Hf2 Sn1 Te6 (P3̄m1, No. 164), tin-site bismuth (Bi_{Sn}), 1 in 4 / PBE+D3(BJ) / ΔE_sub: 0.33 eV
ordered InTe₀.₂₅Se₀.₅S₀.₂₅ (P3m1, No. 156), selenium-site arsenic (As_{Se}) (site 2 of 2), 1 in 8 / r²SCAN+D3(BJ) (remark: doubtful: the moment doesn't fit the electron count, so bands are partly filled on this k-mesh) / total magnetization of the cell: 0.686 Bohr magnetons / largest on-site spin moment: 0.080 Bohr magnetons
ordered Zr₀.₅Ti₀.₅O₂ (C2/m, No. 12), (100) surface, 10.3 Å film / PBEsol (remark: doubtful: it includes the strain energy of another functional's geometry) / E_surf: 1.22 J/m2
B1 N1, boron-site silicon (Si_{B}) in a sheet, 1 in 16 / LDA / EA: 3.21 eV